Task: estimate the BLYP result for NiCaBaSbO6 (space group F-43m) (remark: doubtful: the cell and its end members may not have kept one structure).
Answer: mixing energy relative to Ba2NiSbO6 and Ca2NiSbO6 in the Fm-3m structure 21.95 meV per atom